Calculated properties

compound	symmetry	case	functional	remark	result
the reaction SiHI3* → SiI3* + H* on Ni/Si-terminated NiSi(111)	-	-	harmonic transition-state theory on optB88-vdW//rev-vdW-DF2	the same calculation in rev-vdW-DF2 missed its lab check on barriers; further bonds break past the saddle	log10 of the forward rate constant in s⁻¹ (200 °C) 11.3; log10 of the forward rate constant in s⁻¹ (300 °C) 11.5; log10 of the forward rate constant in s⁻¹ (400 °C) 11.7; log10 of the backward rate constant in s⁻¹ (300 °C, per site at unit coverages) -1.3; log10 of the reaction probability per collision from the gas (300 °C) 0.0
NbSi2	P6222	free-standing 0.44 nm thick (0001) film, 2 atomic layers	r²SCAN	-	relaxed interlayer spacing (layers 1 and 2 from the top) 2.153 Å
HfF4 (amorphous)	-	reaction Hf(CH3)2* + F* + Al(CH3)3(g) → Hf(CH3)3* + AlF(CH3)2(g) at a top Hf atom (originally bonded to 6 F), in-plane supercell area: 1.39 nm2	RPBE//r2SCAN+rVV10	not checked against measurements; one site of one small amorphous model	reaction energy of the ligand's uptake 1.00 eV
otherwise H-covered Ge(001)-2×1, with its top layer of Si	-	band of the Si-Cl stretch of Cl bonded to Si (one mode per cell) at the reacting site before the step Cl* + H* → HCl(g) (with both atoms from the first of two neighbouring top atoms that aren't dimerised (SiH-Cl and SiH-H); each site atom also has an outer H), slab model with a cell area of 2.6 nm²	rev-vdW-DF2	-	mean length of the stretching bonds 2.091 Å
InGaZnO4 in the amorphous state	-	O atom (bonded to 1 In, 1 Ga and 1 Zn; 2.81 Å from the defect) at an O vacancy (charge +2; the missing O was bonded to 1 Ga and 2 Zn; nearest metals Zn at 2.2 Å, Ga at 2.5 Å, Zn at 2.8 Å, Ga at 3.1 Å and Ga at 3.5 Å)	LAK on r2SCAN geometries	such values missed their lab check; a learned potential made the glass	quadrupole coupling C_Q of ¹⁷O 2.48 MHz
atomic H adsorbed on α-cristobalite SiO2(101) with 4.9 Si-H per nm²	-	coverage 0.61 per nm², reacted: H2 (with H from the surface, unbound)	ωB97M-V//r2SCAN+rVV10	not checked against measurements; other products may be lower	reactive adsorption energy from the gas (negative if exothermic) -0.24 eV
zinc-blende GeSi	F-43m	Pd on Si's site, ordered model, neutral, 1e20 defects/cm³	r2SCAN + T-matrix and Boltzmann transport	this method missed its lab check; may not be converged in the phonon mesh; rough, as its electronic state depends on the k-points; the real, disordered material conducts heat much less well; rough, as an atom is too loosely held to be harmonic	lattice thermal conductivity at 300 K (free paths limited by boundaries to 20 nm) 6.72 W/(m K); lattice thermal conductivity at 300 K (free paths limited by boundaries to 100 nm) 11.8 W/(m K); lattice thermal conductivity at 300 K (free paths limited by boundaries to 1000 nm) 15.8 W/(m K)
zirconium diboride	P6/mmm, No. 191	AlB2-type crystal, [11-2-3] shear loading on (11-22), cell otherwise free to relax	r²SCAN	not checked against measurements; approximate; only a few wavevectors were tested	true stress at the first instability (an elastic one) 30.5 GPa; engineering shear strain at the first instability 18.0 %